Computed values

BaBeF4 in I41/a, no. 88 | DFT-r2SCAN | calculated direct band gap: 8.55 eV
LiLa2AsO6 in R-3, no. 148 | DFT-HSE06 | calculated direct band gap: 6.09 eV
K2PtP2 in Cmcm, no. 63 | DFT-HSE06 | calculated direct band gap: 1.37 eV
YSc3(BO3)4 in R32, no. 155 | DFT-r2SCAN | calculated direct band gap: 5.33 eV
CsKAu2 in Fm-3m, no. 225 | DFT-HSE06 | calculated direct band gap: 1.60 eV
FrCuF3 in C2/c, no. 15 | DFT-HSE06 | calculated direct band gap: 4.89 eV | ρ_calc: 5.65 g/cm³
K2FeF4 in I4/mmm | DFT-HSE06 | calculated direct band gap: 3.62 eV
Cs2Se3 in Cmc21, no. 36 | DFT-HSE06 | calculated direct band gap: 1.73 eV
CsMnFeSe3 in C2221, no. 20 | DFT-HSE06 | calculated direct band gap: 1.82 eV
LiClO4 in I-42m, no. 121 | HSEsol | calculated direct band gap: 8.92 eV | ρ_calc: 2.41 g/cm³ | energy above the lowest-energy combination of other phases: 37 meV per atom [experiment: LiClO4 (orthorhombic, Pnma): density 2.428 g/cm³]
Sc2GeF8 in Cmm2 | r2SCAN+rVV10 | calculated direct band gap: 4.46 eV
PtSe2Br6 in P-1, no. 2 | DFT-HSE06 | calculated direct band gap: 2.27 eV